[r2SCAN+rVV10, against HSE06's band edges] GeN8P4Sn [Pc], substitutional Si on the P site (Si(P)): acceptor transition level of the dopant relative to the valence-band maximum = 0.53 eV, ionisation energy of the defect's deepest level with respect to the closer band edge = 0.53 eV
[r2SCAN+rVV10, against HSE06's band edges] NiAs-type magnesium selenide, substitutional Li on the Mg site (Li(Mg)): acceptor transition level of the dopant relative to the valence-band maximum = 0.11 eV, ionisation energy of the defect's deepest level with respect to the closer band edge = 0.11 eV